DFT results

| formula | space group | functional | remark | energy of formation [eV per atom] |
|---|---|---|---|---|
| CaMgAsI | R-3m | PET-OMat-S+D3(BJ) (machine-learned potential) | - | -1.3 |
| Li₂Ag₂TiS₄ | I-42m, #121 | SG4 | doubtful: it includes the strain energy of another functional's geometry | -0.9 |
| TiOs₂Sn | Fm-3m, #225 | r2SCAN | - | -0.3 |
| Zr₂CO | Pmma, #51 | BEEF-vdW | - | -1.7 |
| Hf₂CSn | R-3m, #166 | vdW-DF2 | - | -0.6 |
| InSi₃C₃N | Pm, #6 | PBEsol | - | -0.2 |
| TaVC₂ | Pmmn, #59 | PBEsol | - | -0.6 |
| ScNi4Zn | F-43m | HSE06 | - | -0.3 |
| ScRuNiSn | F-43m, #216 | RPA@r2SCAN | - | -0.5 |
| BaTaNbF₆ | P312, #149 | PET-MAD-S 1.6 (machine-learned potential) | - | -2.9 |
| L21 ScCo₂Sn | - | MACE-MPA-0 (machine-learned potential) | - | -0.4 |
| Cu₂PSe₄ | I-42m, #121 | LDA | doubtful: it includes the strain energy of another functional's geometry | 0.0 |